First-principles data

P at the coincidence interface of Cu(001) with TiN(001), substituting for Cu 1.3 Å from the interface plane, one solute atom per 0.83 nm², matched at 13:9 surface cells, rotated by 33.7°, TiN strained by 1.5% and 1.5% by DFT-r2SCAN (remark: not checked against measurements; an idealized interface, with no sites tried inside the TiN) → segregation energy from substitutional solution in bulk copper (negative when the solute is bound) -0.83 eV